{"formula": "wurtzite GaN", "case": "Mo(Ga), charge +2, spin 1/2, about Cs symmetry, nucleus: Ga with 4 N at 1.92 to 2.01 Å, 3.26 Å from the atom with the most spin, mean of 2 alike", "xc": "r2SCAN on HSE06 geometries", "quadrupole coupling eQVzz/h of ⁶⁹Ga [MHz]": 24.5, "net spin on the atom (in its Voronoi cell) [electrons]": 0.012}